crystal, space group, method, remark, result
Tl2ReOCl5, "I4mm, No. 107", r2SCAN+rVV10, -, hole mass (in the ab plane) 2.6 m_e; hole mass (along c) 3.8 m_e
La10Sn3Sb3, P-62m, r2SCAN, -, "electrons per atom (filled shells, Sn 5p) 3.0; band centre from the Fermi level (filled shells, Sn 5p) -1.58 eV; electrons per atom (filled shells, Sb 5s) 1.5; band centre from the Fermi level (filled shells, Sb 5s) -9.31 eV; electrons per atom (filled shells, Sb 5p) 3.6; band centre from the Fermi level (filled shells, Sb 5p) -2.61 eV"
Fr2Cd2S3, C2/m, r2SCAN+rVV10, -, hole mass (along b) 0.66 m_e; hole mass (at 15° from the normal to the ab plane) 4.2 m_e
KFeB4O6F3, "P2_1/c, No. 14", HSE06, -, calculated band gap 4.3 eV
RbK2P, "Fm-3m, No. 225", r2SCAN+rVV10, -, volume 31 Å³ per atom
NiRu2Ga3, "Cmmm, No. 65", r2SCAN, "metallic, and in good metals electrons carry most of the heat", bulk over shear modulus 2.08; longitudinal sound speed 5.82 km/s; transverse sound speed 3.15 km/s; mean sound speed 3.51 km/s; Debye temperature 445 K; minimum lattice thermal conductivity 1.2 W/(m K)
KAg2SbS3, "P-1, No. 2", r2SCAN + SOC, -, valence spin splitting 0.00 meV; valence spin splitting coefficient α 0.00 eV Å; conduction spin splitting 0.00 meV; conduction spin splitting coefficient α 0.00 eV Å
BaPt6B3, P1, r2SCAN, -, field gradient Vzz (Ba) 5.19 ×10²¹ V/m²; field gradient's asymmetry (Ba) 0.53; quadrupole coupling size (Ba) 29.6 MHz; highest NQR line (Ba) 15.5 MHz